Within DFT-PBEsol, the (100) surface of TlSbF6 (C2/m) (3.8 Å film) is found to have a CBM depth below vacuum of 4.10 eV.

CaBi2O4 (010) (Fdd2) (6.0 Å thick) was studied in HISS+SOC, where its CBM depth below vacuum equals 2.83 eV.

The (10-10) surface of wurtzite CdO (P63mc) (12.6 Å film) was studied in DFT-HSE06, where its CBM depth below vacuum equals 4.86 eV.

A (101) slab of Sr2Sb2Te (approximately 12 Å thick, indexed in the ordered unit cell, with Bi on the outermost Sb sites) was studied in DFT-r2SCAN, where its CBM depth below vacuum equals 2.24 eV.

SrAuAs (110) (I41md) (6.2 Å thick) was studied in DFT-r2SCAN, where its CBM depth below vacuum equals 3.04 eV.

ordered AgCl0.5Br0.5 (110) (I-42d) (6.4 Å thick) was studied in DFT-PBEsol, where its CBM depth below vacuum equals 4.28 eV.

Cs4PtO4 (010) (C2/m) (6.6 Å thick) was studied in DFT-PBEsol, where its CBM depth below vacuum equals 1.62 eV.

Within DFT-HSE06, Cs2TlSb (100) (Imm2) (9.2 Å thick) is found to have a CBM depth below vacuum of 0.95 eV.

Within DFT-r2SCAN, Ga2Al3P3Sb2 (100) (Imm2) (8.1 Å thick) is found to have a CBM depth below vacuum of 4.06 eV.

Within optB88-vdW, a (001) slab of sodium antimony disulfide (about 11 Å thick, with thallium in place of the outermost sodium) is found to have a CBM depth below vacuum of 3.97 eV.

Within r²SCAN+D3(BJ), the (100) surface of Cd5S2Se3 (I-4m2) (4.2 Å film) is found to have a CBM depth below vacuum of 3.71 eV.

Within DFT-r2SCAN, Ba2MgBi2 (110) (Cmc21) (19.2 Å thick) is found to have a CBM depth below vacuum of 2.01 eV.

Within vdW-DF2, Ti substituting for Hf in a sheet of HfS2 (25% Ti) is found to have a CBM depth below vacuum of 5.77 eV.

Within PBEsol+D3(BJ), a Se-on-Te substitution (site 2 of 6) in a sheet of Bi5SbS3Te6 (1 out of 12) (remark: doubtful) is found to have a CBM depth below vacuum of 4.29 eV.

Within HISS+SOC, calcium tin oxide (10-11) (R-3) (18.2 Å thick) is found to have a CBM depth below vacuum of 2.00 eV.

The (11-20) facet of cesium hexafluoroiodate(V) (R-3) (16.2 Å thick) was studied in DFT-r2SCAN, where its CBM depth below vacuum equals 3.09 eV.

SrLa2S2F4 (100) (I4/mmm) (8.0 Å thick) was studied in DFT-PBEsol, where its CBM depth below vacuum equals 2.57 eV.

Within r²SCAN+D4, an ultrathin sheet of ordered Sb2Se1.5Te1.5 (remark: doubtful) is found to have a CBM depth below vacuum of 4.56 eV.

CdZnSeTe (010) (Cc) (12.9 Å thick) was studied in HISS, where its CBM depth below vacuum equals 3.68 eV.

Within DFT-r2SCAN, the (010) surface of Pb2Sn2HgS5 (Cm) (6.2 Å film) is found to have a CBM depth below vacuum of 4.02 eV.

Cr substituting for Mn in a sheet of CaMnCl4 (1 in 6) was studied in DFT-r2SCAN, where its CBM depth below vacuum equals 4.42 eV.

Within DFT-r2SCAN, strontium selenate (001) (I41/a) (9.1 Å thick) is found to have a CBM depth below vacuum of 3.08 eV.

In2B2As3Sb (010) (Cm) (9.3 Å thick) was studied in DFT-HSE06, where its CBM depth below vacuum equals 4.12 eV.

Na2AgPO4 (100) (I-42m) (12.1 Å thick) was studied in HSEsol, where its CBM depth below vacuum equals 3.58 eV.

Within BLYP, K2Na2HgAs2 (11-20) (R-3m) (5.3 Å thick) is found to have a CBM depth below vacuum of 1.29 eV.

An ultrathin sheet of nickel dioxide (P63mc) (1L nanosheet) was studied in r²SCAN+rVV10, where its CBM depth below vacuum equals 6.92 eV.

Ag3PTe4 (100) (Pmn21) (13.0 Å thick) was studied in DFT-PBEsol, where its CBM depth below vacuum equals 4.11 eV.

Within DFT-r2SCAN, Mg2CdZnO4 (010) (Cm) (6.7 Å thick) is found to have a CBM depth below vacuum of 3.64 eV.

Within DFT (LDA), Ca2PF (010) (Pmmn) (4.2 Å thick) is found to have a CBM depth below vacuum of 1.25 eV.

The (11-20) surface of SrSnS3 (R-3) (13.6 Å film) was studied in DFT-r2SCAN, where its CBM depth below vacuum equals 4.38 eV.

lithium hexafluorophosphate (110) (Fm-3m) (12.9 Å thick) was studied in HISS, where its CBM depth below vacuum equals 1.27 eV.

Within r²SCAN+D3(BJ), the (100) surface of NaMg2InSe4 (I-42m) (12.5 Å film) is found to have a CBM depth below vacuum of 4.00 eV.